Relaxed structures from a DFT study of Ti substituting for Mo at the coincidence interface of tetragonal MoSi2(110) with bcc Ta(110)

They can include metastable forms and reference structures, such as a clean host or a free molecule. Learned potentials proposed many of the starting structures, and made any amorphous part.

A slab (Mo35Si72Ta56Ti), relaxed in r2SCAN with the first 32 atoms held:
164
Lattice="-4.5389 7.8367 0 -9.0132 -7.8367 0 0 0 33.63" pbc="T T F"
Ta -7.262 -4.16 13.429
Ta -6.917 -1.425 13.429
Ta -9.532 -0.241 13.429
Ta -9.186 2.494 13.429
Ta -10.166 -5.785 13.518
Ta -9.808 -2.969 13.505
Ta -4.371 -2.615 13.505
Ta -12.436 -1.866 13.518
Ta -1.448 -0.833 13.539
Ta -4.013 0.201 13.518
Ta -12.078 0.949 13.505
Ta -6.64 1.304 13.505
Ta -3.718 3.086 13.539
Ta -6.283 4.119 13.518
Si -9.293 -4.246 15.746
Si -4.886 -1.339 15.746
Si -11.563 -0.327 15.746
Si -7.155 2.58 15.746
Si -7.067 -5.445 15.807
Si -4.843 -4.058 15.807
Mo -7.089 -2.792 15.85
Si -9.337 -1.526 15.807
Si -7.112 -0.139 15.807
Si -2.609 -0.108 15.824
Mo -9.359 1.126 15.85
Si -2.557 2.36 15.824
Si -4.878 3.811 15.824
Si -4.827 6.279 15.824
Mo -9.31 -6.771 15.909
Mo -11.58 -2.852 15.909
Mo -4.868 1.186 15.909
Mo -7.138 5.105 15.909
Ta -8.697 -5.039 6.498
Ta -5.798 -3.35 6.491
Ta -8.382 -2.234 6.492
Ta -2.897 -1.664 6.495
Ta -10.967 -1.12 6.498
Ta -5.483 -0.545 6.498
Ta -8.067 0.569 6.492
Ta -2.584 1.126 6.505
Ta -10.652 1.684 6.491
Ta -5.166 2.255 6.495
Ta -7.752 3.373 6.499
Ta -2.27 3.917 6.495
Ta -4.853 5.045 6.505
Ta -4.54 7.835 6.495
Ta -10.147 -5.874 8.775
Ta -7.248 -4.191 8.76
Ta -9.834 -3.074 8.764
Ta -4.346 -2.509 8.764
Ta -12.416 -1.955 8.775
Ta -6.932 -1.393 8.76
Ta -1.449 -0.833 8.776
Ta -9.517 -0.273 8.76
Ta -4.033 0.29 8.775
Ta -12.103 0.844 8.764
Ta -6.615 1.409 8.764
Ta -9.202 2.525 8.76
Ta -3.718 3.086 8.776
Ta -6.303 4.208 8.775
Ta -8.709 -5.015 11.094
Ta -5.781 -3.348 11.097
Ta -8.399 -2.235 11.097
Ta -2.878 -1.686 11.132
Ta -10.978 -1.096 11.094
Ta -5.472 -0.569 11.094
Ta -0.019 0.021 11.132
Ta -8.051 0.57 11.097
Ta -2.583 1.127 11.113
Ta -10.668 1.683 11.097
Ta -5.148 2.232 11.132
Ta -7.741 3.349 11.094
Ta -2.288 3.939 11.132
Ta -4.853 5.045 11.113
Si -8.206 -6.076 18.087
Mo -10.46 -4.768 18.094
Mo -5.954 -4.753 18.063
Si -8.208 -3.463 18.065
Si -10.475 -2.159 18.087
Si -5.971 -2.121 18.065
Mo -12.729 -0.85 18.095
Mo -8.225 -0.831 18.063
Mo -3.719 -0.816 18.094
Si -10.478 0.456 18.065
Si -5.974 0.492 18.087
Si -1.452 0.476 18.099
Si -8.24 1.797 18.064
Si -3.714 1.777 18.099
Mo -5.989 3.103 18.095
Si -8.243 4.411 18.087
Si -3.721 4.393 18.099
Si -5.983 5.696 18.099
Si -7.074 -5.396 20.342
Si -4.839 -4.101 20.342
Mo -7.09 -2.792 20.338
Si -9.34 -1.482 20.342
Si -11.621 -0.185 20.348
Si -7.105 -0.188 20.342
Si -7.097 2.438 20.348
Mo -9.334 -6.711 20.351
Si -9.349 -4.102 20.353
Mo -11.604 -2.792 20.352
Si -4.831 -1.482 20.353
Si -2.591 -0.186 20.351
Mo -9.359 1.127 20.353
Mo -4.845 1.127 20.351
Si -2.574 2.439 20.351
Si -4.86 3.732 20.351
Mo -7.114 5.045 20.352
Si -4.845 6.358 20.351
Si -8.219 -6.062 22.611
Mo -10.475 -4.753 22.603
Mo -5.958 -4.746 22.608
Si -8.208 -3.439 22.622
Si -10.487 -2.145 22.611
Si -5.971 -2.144 22.622
Mo -12.74 -0.832 22.605
Mo -8.221 -0.838 22.608
Mo -3.704 -0.83 22.603
Si -10.481 0.476 22.619
Si -5.96 0.479 22.611
Si -1.446 0.477 22.61
Si -8.237 1.777 22.619
Si -3.72 1.776 22.61
Mo -5.977 3.086 22.605
Si -8.231 4.398 22.611
Si -3.714 4.396 22.612
Si -5.99 5.694 22.612
Mo -11.616 -2.791 24.85
Mo -7.101 5.044 24.85
Mo -9.344 -6.72 24.852
Si -7.072 -5.404 24.888
Si -9.348 -4.1 24.904
Si -4.833 -4.108 24.888
Ti -7.089 -2.792 24.916
Si -9.346 -1.475 24.887
Si -4.831 -1.483 24.904
Si -11.629 -0.189 24.905
Si -7.107 -0.179 24.888
Si -2.597 -0.192 24.887
Mo -9.359 1.127 24.858
Mo -4.835 1.137 24.852
Si -7.089 2.442 24.905
Si -2.568 2.445 24.887
Si -4.863 3.732 24.894
Si -4.841 6.358 24.894
Mo -10.488 -4.758 27.05
Mo -5.961 -4.739 27.029
Mo -8.217 -0.844 27.029
Mo -3.691 -0.825 27.05
Si -8.239 -6.077 27.121
Si -10.503 -2.164 27.118
Mo -12.743 -0.835 27.052
Si -5.94 0.494 27.121
Si -1.435 0.487 27.128
Si -3.73 1.766 27.128
Mo -5.974 3.088 27.052
Si -8.214 4.417 27.119
Si -3.703 4.415 27.119
Si -6.001 5.675 27.119
Si -8.195 -3.425 27.216
Si -5.984 -2.158 27.216
Si -10.453 0.501 27.158
Si -8.264 1.753 27.158

A slab (Mo35Si72Ta56Ti), relaxed in r2SCAN with the first 32 atoms held:
164
Lattice="-4.5389 7.8367 0 -9.0132 -7.8367 0 0 0 33.63" pbc="T T F"
Ta -7.262 -4.16 13.429
Ta -6.917 -1.425 13.429
Ta -9.532 -0.241 13.429
Ta -9.186 2.494 13.429
Ta -10.166 -5.785 13.518
Ta -9.808 -2.969 13.505
Ta -4.371 -2.615 13.505
Ta -12.436 -1.866 13.518
Ta -1.448 -0.833 13.539
Ta -4.013 0.201 13.518
Ta -12.078 0.949 13.505
Ta -6.64 1.304 13.505
Ta -3.718 3.086 13.539
Ta -6.283 4.119 13.518
Si -9.293 -4.246 15.746
Si -4.886 -1.339 15.746
Si -11.563 -0.327 15.746
Si -7.155 2.58 15.746
Si -7.067 -5.445 15.807
Si -4.843 -4.058 15.807
Mo -7.089 -2.792 15.85
Si -9.337 -1.526 15.807
Si -7.112 -0.139 15.807
Si -2.609 -0.108 15.824
Mo -9.359 1.126 15.85
Si -2.557 2.36 15.824
Si -4.878 3.811 15.824
Si -4.827 6.279 15.824
Mo -9.31 -6.771 15.909
Mo -11.58 -2.852 15.909
Mo -4.868 1.186 15.909
Mo -7.138 5.105 15.909
Ti -4.018 0.311 4.585
Ta -8.699 -5.027 6.492
Ta -11.287 -3.887 6.466
Ta -5.796 -3.372 6.463
Ta -8.385 -2.232 6.482
Ta -2.897 -1.663 6.457
Ta -10.97 -1.119 6.487
Ta -5.515 -0.562 6.54
Ta -13.534 -0.019 6.474
Ta -8.095 0.59 6.469
Ta -10.653 1.695 6.481
Ta -5.169 2.255 6.462
Ta -7.791 3.353 6.451
Ta -4.818 5.068 6.459
Ta -2.552 1.149 6.555
Ta -6.303 4.21 8.719
Ta -10.148 -5.868 8.789
Ta -7.25 -4.187 8.763
Ta -9.835 -3.071 8.767
Ta -4.34 -2.518 8.765
Ta -12.411 -1.949 8.774
Ta -6.933 -1.392 8.77
Ta -1.443 -0.843 8.778
Ta -9.52 -0.27 8.762
Ta -4.034 0.292 8.823
Ta -12.105 0.849 8.765
Ta -6.626 1.422 8.765
Ta -9.211 2.526 8.758
Ta -3.723 3.102 8.781
Ta -8.702 -5.012 11.099
Ta -5.787 -3.351 11.094
Ta -8.402 -2.232 11.097
Ta -2.881 -1.684 11.139
Ta -10.975 -1.092 11.09
Ta -5.471 -0.568 11.096
Ta -0.015 0.025 11.135
Ta -8.057 0.57 11.097
Ta -2.588 1.128 11.118
Ta -10.671 1.682 11.09
Ta -5.149 2.234 11.14
Ta -7.739 3.35 11.078
Ta -2.284 3.944 11.133
Ta -4.855 5.044 11.1
Si -8.206 -6.077 18.089
Mo -10.46 -4.768 18.096
Mo -5.955 -4.752 18.063
Si -8.207 -3.462 18.065
Si -10.475 -2.159 18.086
Si -5.97 -2.121 18.063
Mo -12.729 -0.851 18.095
Mo -8.224 -0.832 18.063
Mo -3.718 -0.816 18.093
Si -10.478 0.455 18.062
Si -5.973 0.493 18.089
Si -1.452 0.475 18.099
Si -8.24 1.798 18.062
Si -3.714 1.777 18.101
Mo -5.988 3.102 18.09
Si -8.242 4.411 18.089
Si -3.721 4.394 18.099
Si -5.984 5.695 18.1
Si -7.072 -5.397 20.342
Si -9.35 -4.104 20.347
Si -4.84 -4.104 20.342
Mo -7.088 -2.791 20.343
Si -9.339 -1.479 20.339
Si -11.622 -0.185 20.345
Si -7.107 -0.188 20.34
Mo -9.359 1.126 20.341
Si -7.096 2.439 20.347
Si -4.845 6.358 20.349
Mo -9.336 -6.711 20.356
Mo -11.603 -2.792 20.354
Si -4.824 -1.478 20.351
Si -2.594 -0.188 20.355
Mo -4.847 1.132 20.35
Si -2.574 2.439 20.351
Si -4.861 3.731 20.351
Mo -7.112 5.04 20.35
Si -8.221 -6.062 22.616
Mo -10.467 -4.752 22.611
Mo -5.959 -4.749 22.608
Si -8.204 -3.439 22.612
Si -10.484 -2.144 22.608
Si -5.964 -2.141 22.628
Mo -12.742 -0.828 22.607
Mo -8.223 -0.836 22.604
Mo -3.708 -0.833 22.597
Si -10.479 0.479 22.604
Si -5.958 0.473 22.607
Si -1.45 0.476 22.635
Si -8.242 1.773 22.602
Si -3.719 1.769 22.611
Mo -5.978 3.086 22.618
Si -8.235 4.402 22.609
Si -3.712 4.398 22.608
Si -5.996 5.698 22.609
Mo -11.602 -2.788 24.841
Mo -9.364 1.124 24.839
Mo -9.35 -6.715 24.883
Si -7.069 -5.402 24.901
Si -9.357 -4.099 24.902
Si -4.84 -4.113 24.883
Mo -7.076 -2.786 24.881
Si -9.334 -1.47 24.887
Si -4.794 -1.463 24.933
Si -11.631 -0.195 24.888
Si -7.112 -0.183 24.879
Si -2.621 -0.203 24.936
Mo -4.836 1.115 24.85
Si -7.091 2.441 24.889
Si -2.574 2.449 24.885
Si -4.862 3.73 24.89
Mo -7.117 5.056 24.851
Si -4.841 6.355 24.882
Mo -5.945 -4.775 27.043
Mo -10.481 -4.726 27.044
Mo -12.735 -0.848 27.04
Mo -8.232 -0.816 27.039
Mo -5.976 3.084 27.02
Si -10.502 -2.148 27.101
Si -10.464 0.484 27.1
Si -5.957 0.518 27.09
Si -8.261 1.761 27.123
Si -3.757 1.789 27.092
Si -8.194 4.378 27.092
Si -3.691 4.409 27.125
Si -5.994 5.649 27.092
Si -8.258 -6.084 27.166
Si -8.168 -3.418 27.164
Si -6.004 -2.17 27.158
Si -1.411 0.506 27.16

A slab (Mo35Si72Ta56Ti, net moment 1.8 μB), relaxed in r2SCAN with the first 32 atoms held:
164
Lattice="-4.5389 7.8367 0 -9.0132 -7.8367 0 0 0 33.63" pbc="T T F"
Ta -7.262 -4.16 13.429
Ta -6.917 -1.425 13.429
Ta -9.532 -0.241 13.429
Ta -9.186 2.494 13.429
Ta -10.166 -5.785 13.518
Ta -9.808 -2.969 13.505
Ta -4.371 -2.615 13.505
Ta -12.436 -1.866 13.518
Ta -1.448 -0.833 13.539
Ta -4.013 0.201 13.518
Ta -12.078 0.949 13.505
Ta -6.64 1.304 13.505
Ta -3.718 3.086 13.539
Ta -6.283 4.119 13.518
Si -9.293 -4.246 15.746
Si -4.886 -1.339 15.746
Si -11.563 -0.327 15.746
Si -7.155 2.58 15.746
Si -7.067 -5.445 15.807
Si -4.843 -4.058 15.807
Mo -7.089 -2.792 15.85
Si -9.337 -1.526 15.807
Si -7.112 -0.139 15.807
Si -2.609 -0.108 15.824
Mo -9.359 1.126 15.85
Si -2.557 2.36 15.824
Si -4.878 3.811 15.824
Si -4.827 6.279 15.824
Mo -9.31 -6.771 15.909
Mo -11.58 -2.852 15.909
Mo -4.868 1.186 15.909
Mo -7.138 5.105 15.909
Ti -4.028 0.299 4.487
Ta -2.895 -1.666 6.445
Ta -5.169 2.26 6.45
Ta -8.697 -5.029 6.495
Ta -11.283 -3.899 6.467
Ta -5.799 -3.363 6.465
Ta -8.389 -2.235 6.485
Ta -10.97 -1.121 6.488
Ta -5.509 -0.56 6.535
Ta -13.543 -0.011 6.475
Ta -8.086 0.581 6.468
Ta -2.559 1.145 6.545
Ta -10.652 1.693 6.482
Ta -7.781 3.357 6.456
Ta -4.826 5.063 6.463
Ta -6.303 4.21 8.729
Ta -10.134 -5.863 8.8
Ta -7.248 -4.189 8.766
Ta -9.835 -3.07 8.77
Ta -4.345 -2.515 8.76
Ta -12.414 -1.951 8.771
Ta -6.946 -1.399 8.781
Ta -1.445 -0.837 8.773
Ta -9.522 -0.271 8.763
Ta -4.034 0.292 8.81
Ta -12.102 0.847 8.767
Ta -6.624 1.416 8.759
Ta -9.207 2.526 8.756
Ta -3.717 3.097 8.775
Ta -8.703 -5.014 11.099
Ta -5.782 -3.349 11.093
Ta -8.401 -2.233 11.099
Ta -2.88 -1.685 11.134
Ta -10.978 -1.093 11.09
Ta -5.471 -0.567 11.094
Ta -0.018 0.022 11.133
Ta -8.054 0.571 11.094
Ta -2.587 1.127 11.115
Ta -10.668 1.683 11.091
Ta -5.149 2.235 11.135
Ta -7.739 3.349 11.079
Ta -2.287 3.942 11.131
Ta -4.855 5.045 11.1
Si -8.207 -6.077 18.089
Mo -10.46 -4.768 18.096
Mo -5.955 -4.752 18.063
Si -8.207 -3.462 18.065
Si -10.475 -2.159 18.086
Si -5.97 -2.121 18.063
Mo -12.729 -0.851 18.095
Mo -8.224 -0.832 18.062
Mo -3.718 -0.816 18.093
Si -10.478 0.455 18.062
Si -5.973 0.493 18.089
Si -1.452 0.475 18.099
Si -8.24 1.798 18.062
Si -3.714 1.777 18.101
Mo -5.988 3.102 18.09
Si -8.242 4.411 18.089
Si -3.721 4.393 18.099
Si -5.984 5.695 18.1
Si -7.072 -5.397 20.343
Si -9.35 -4.104 20.348
Si -4.84 -4.104 20.342
Mo -7.088 -2.791 20.343
Si -9.339 -1.479 20.34
Si -11.622 -0.185 20.345
Si -7.107 -0.188 20.34
Mo -9.359 1.126 20.341
Si -7.096 2.439 20.347
Si -4.846 6.358 20.349
Mo -9.336 -6.711 20.356
Mo -11.603 -2.792 20.354
Si -4.824 -1.478 20.352
Si -2.594 -0.188 20.356
Mo -4.847 1.132 20.35
Si -2.574 2.439 20.351
Si -4.861 3.731 20.351
Mo -7.112 5.04 20.35
Si -8.221 -6.062 22.616
Mo -10.467 -4.752 22.611
Mo -5.958 -4.749 22.608
Si -8.204 -3.439 22.612
Si -10.484 -2.144 22.608
Si -5.964 -2.141 22.628
Mo -12.742 -0.829 22.607
Mo -8.223 -0.836 22.604
Mo -3.708 -0.833 22.597
Si -10.479 0.479 22.603
Si -5.958 0.473 22.608
Si -1.451 0.475 22.635
Si -8.242 1.773 22.602
Si -3.719 1.769 22.611
Mo -5.978 3.086 22.618
Si -8.235 4.402 22.609
Si -3.712 4.398 22.608
Si -5.996 5.698 22.609
Mo -11.601 -2.788 24.842
Mo -9.364 1.124 24.84
Mo -9.35 -6.715 24.883
Si -7.069 -5.402 24.902
Si -9.357 -4.099 24.902
Si -4.84 -4.113 24.882
Mo -7.076 -2.786 24.881
Si -9.334 -1.47 24.887
Si -4.793 -1.462 24.935
Si -11.631 -0.195 24.888
Si -7.112 -0.183 24.88
Si -2.622 -0.203 24.936
Mo -4.837 1.115 24.85
Si -7.091 2.441 24.89
Si -2.574 2.448 24.885
Si -4.862 3.73 24.891
Mo -7.117 5.056 24.851
Si -4.841 6.355 24.882
Mo -5.945 -4.774 27.043
Mo -10.481 -4.727 27.044
Mo -12.734 -0.848 27.041
Mo -8.232 -0.816 27.039
Mo -5.976 3.085 27.021
Si -10.502 -2.149 27.102
Si -10.464 0.485 27.1
Si -5.957 0.518 27.091
Si -8.261 1.761 27.124
Si -3.757 1.789 27.092
Si -8.195 4.38 27.092
Si -3.691 4.41 27.126
Si -5.995 5.651 27.092
Si -8.258 -6.084 27.165
Si -8.168 -3.417 27.164
Si -6.003 -2.169 27.158
Si -1.411 0.505 27.16
